First-principles data

Crystal; Case; Theory; Remark; Result
Ir(CH2CHCHCH2)Cp adsorbed on Ir(211) precovered with 5.5 H per nm²; lateral cell area: 1.82 nm²; optB88-vdW//rev-vdW-DF2; the same calculation in rev-vdW-DF2 missed its lab check on clean surfaces; "formation energy (against Ir(CH2CHCHCH2)Cp(g)) -3.30 eV; ΔE_ads relative to the clean surface (positive = weaker adsorption) 1.00 eV"
AlH(CH3)2I adsorbed on Al/Cu-terminated θ-CuAl2(101); -; RPBE//rev-vdW-DF2; "the same calculation in rev-vdW-DF2 missed its lab check; a bond is so stretched that an adsorbate may be little more than its pieces; some starts fell apart, so it may be short-lived"; energy of formation from Al(s), CH4(g), HI(g) and H2(g) -0.23 eV
CH3O adsorbed on Rh(211) with a precoverage of 2.8 CH2CHCH2 nm⁻²; lateral cell area: 1.07 nm²; optB88-vdW//rev-vdW-DF2; the same calculation in rev-vdW-DF2 missed its lab check on clean surfaces; "reaction energy to form it from the gases CH4, H2O and H2 0.60 eV; ΔE_ads relative to the clean surface (positive = weaker adsorption) 0.29 eV"
N* on Ru(0001) with 2.9 pre-adsorbed CH2CHCH2* per nm²; lateral cell area: 1.02 nm²; RPBE//rev-vdW-DF2; the same calculation in rev-vdW-DF2 missed its lab check on clean surfaces; "formation energy (reference species: NH3(g), H2(g)) 0.22 eV; ΔE_ads relative to the clean surface (positive = weaker adsorption) 0.17 eV"
SiH3 on EtCp-covered Ni/Si-terminated NiSi(111) (1.9 EtCp per nm²); lateral cell area: 1.54 nm²; RPBE//rev-vdW-DF2; the same calculation in rev-vdW-DF2 missed its lab check on clean surfaces; formation energy (reference species: SiH4(g), H2(g)) -0.49 eV
substitutional F at the O site in low-density amorphous InGaZnO4 (ρ = 4.75 g/cm³); host O site with Ga/In/In/Zn neighbours originally at 1.88/2.10/2.22/2.47 Å, E_F at CB minimum, w.r.t. ½F2 and ½O2; r2SCAN; "a learned potential made the glass; not checked against measurements; one site in one model; may include the glass's own relaxation; includes a lasting rearrangement of the glass"; E_form, charge state -1 -0.19 eV
Mo(PhEt) adsorbed on Mo(321) precovered with 13.2 O per nm²; 1.67 nm² cell, PhEt: ethylbenzene; rev-vdW-DF2; "this method missed its lab check on clean surfaces; the layer has a lower arrangement that the search missed"; energy of formation from Mo(s), CH4(g) and H2(g) 5.53 eV